First-principles data

## ullmannite-type IrSSb, (001) face, d_slab = 6.0 Å
r²SCAN results
CBM depth below vacuum: 4.49 eV

## inverse Heusler CoGaMn2 in F-43m, Cu atom occupying a Mn lattice site (next to 4 Co and 4 Mn), sublattice concentration 1/16
r²SCAN results
average DOS within approximately ±0.4 eV of the Fermi level: 0.405 states/eV per atom
DOS spin polarization near EF: -5.27 %
total spin moment ms of the cell: 63.47 Bohr magnetons
maximum spin magnetic moment on a single atom: 3.720 Bohr magnetons

## Co6Mn5Si in Immm, neutral Si-on-Mn antisite (site 1 of 3), 24-atom supercell
GGA-PBEsol results
average DOS within approximately ±0.4 eV of the Fermi level: 0.579 states/eV per atom
DOS spin polarization near EF: 71.22 %
total spin moment ms of the cell: 38.81 Bohr magnetons
maximum spin magnetic moment on a single atom: 2.930 Bohr magnetons

## Ca3Sn in P63/mmc, (0001) surface, 11.1 Å film
HSE results
average DOS within approximately ±0.2 eV of the Fermi level: 0.607 states/eV per atom

## CuH2O5Se in P-1, neutral missing H atom (site 2 of 2), 36-atom supercell
r²SCAN results
total spin moment ms of the cell: 3 Bohr magnetons
maximum spin magnetic moment on a single atom: 0.890 Bohr magnetons

## FeIr4P3Y2 in C222, Co atom occupying an Ir lattice site (site 2 of 3), sublattice concentration 1/12
PBEsol+DMFT results
max. long-lived d moment (PM state): 2.186 Bohr magnetons
max. instantaneous d moment: 2.502 Bohr magnetons

## SbS2 in C2/m, sheet, 2 layers
rVV10 results
remark: doubtful
CBM depth below vacuum: 4.15 eV

## Bi2CaF8, (100) film, roughly 8 angstroms thick, using the ordered phase's crystallographic axes, outermost fluorine atoms replaced by bromine
GGA-PBEsol results
average DOS within approximately ±0.2 eV of the Fermi level: 0.281 states/eV per atom

## RhSm in Pm-3m, (110) face, d_slab = 4.8 Å
HSE results
remark: doubtful: it includes the strain energy of another functional's geometry
surface energy: 0.43 J/m²

## N3WY in Ama2, (100) face, d_slab = 5.6 Å
GGA-PBEsol results
CBM depth below vacuum: 2.73 eV

## CuSScSe2Sr in Cmcm
GGA-PBEsol results
lowest ω_opt(Γ) (< 0 if imaginary): 71.87 cm⁻¹

## Mg4Bi3 in I-43d, neutral Bi interstitial, 28-atom cell, Bi-rich
MACE-MPA-0 (machine-learned potential) results
formation energy: 1.42 eV

## Cd2Mg2O7Zn3 in R3m, neutral missing Cd atom (site 2 of 2), 42-atom supercell
r²SCAN results
remark: doubtful: the moment doesn't fit the electron count, so bands are partly filled on this k-mesh
total spin moment ms of the cell: 1.792 Bohr magnetons
maximum spin magnetic moment on a single atom: 0.468 Bohr magnetons

## CSiV2 in P6_3/mmc, neutral missing Si atom, 32-atom supercell, elemental reference states
TM results
remark: doubtful: it includes the strain energy of another functional's geometry
formation energy: 2.24 eV

## CaMg5Ga2 in Immm, Ge substituting for Ga, 1 in 6
r²SCAN results
energy of substitution: -0.29 eV

## Pd5Ti3 in P4/mmm, Mg atom occupying a Pd lattice site (next to 5 Pd and 5 Ti), sublattice concentration 1/20
r²SCAN results
a-axis length: 3.280 Å
unit-cell edge length c: 11.49 Å
mean distance between the dopant and its 10 nearest neighbours: 2.771 Å
ΔV/V (per-atom volumes): 0.632 %

## NiSbSn in R-3m, In atom occupying a Sn lattice site, In doping level: 25%
r²SCAN results
average DOS within approximately ±0.4 eV of the Fermi level: 0.448 states/eV per atom

## AgCaInY in F-43m, neutral missing Ag atom, 32-atom supercell
HSE results
average DOS within approximately ±0.4 eV of the Fermi level: 0.426 states/eV per atom

## GePtSiTi2 in Pmc2_1
PET-MAD-S 1.6 (machine-learned potential) results
heat of formation: -0.82 eV atom⁻¹

## Ga2MgPt2Zn2 in R-3m, neutral Mg-on-Ga antisite, 28-atom supercell
r²SCAN results
average DOS within approximately ±0.4 eV of the Fermi level: 0.256 states/eV per atom

## AlGaIn2Te4 in C2, (100) face, d_slab = 10.5 Å
HISS results
remark: doubtful: the cells may differ in a second way, such as a distortion that only some of them made, so their differences needn't come from the stated change
E_vac − E_VBM: 5.58 eV

## CRu2YZn2 in P4/mmm, P atom occupying a C lattice site, sublattice concentration 1/4
HSE results
energy of substitution: -1.56 eV

## Ag2HgSe4Si in I-42m, (100) face, d_slab = 14.6 Å
HSE results
E_vac − E_VBM: 6.31 eV

## AlTa2W in P4/mmm
HSE results
average DOS within approximately ±0.4 eV of the Fermi level: 0.409 states/eV per atom

## CaO6TeZn2 in R3
HSE results
calculated largest energy gap near the Fermi level: 3.937 eV
calculated occupied-unoccupied gap: 3.937 eV

## MgMoRh2 in P4/mmm, In atom occupying a Mg lattice site, sublattice concentration 1/8
rev-vdW-DF2 results
average DOS within approximately ±0.4 eV of the Fermi level: 0.628 states/eV per atom

## AgCuO4Ru in Imma, Ir atom occupying a Ru lattice site, sublattice concentration 1/4
LDA results
average DOS within approximately ±0.4 eV of the Fermi level: 0.674 states/eV per atom
DOS spin polarization near EF: -0.64 %
total spin moment ms of the cell: 1.074 Bohr magnetons
maximum spin magnetic moment on a single atom: 0.550 Bohr magnetons

## GaPt5Zn4 in P4/mmm, (101) face, d_slab = 8.4 Å
GGA-PBEsol results
remark: doubtful: the cells may differ in a second way, such as a distortion that only some of them made, so their differences needn't come from the stated change
work function Φ: 4.98 eV

## HfN6Ta3Zr2 in P3m1
HSE results
average DOS within approximately ±0.4 eV of the Fermi level: 0.239 states/eV per atom

## Ag8AuIn3 in P3m1, Cd atom occupying an Ag lattice site (site 7 of 8), sublattice concentration 1/32
SOGGA11 results
remark: doubtful: it includes the strain energy of another functional's geometry
energy of substitution: -0.06 eV

## Cl6CsInZn in P312
r²SCAN results
mean atomic volume: 32.0 Å³/atom

## AuBiCa2 in Fm-3m
r²SCAN results
mean atomic volume: 27.3 Å³/atom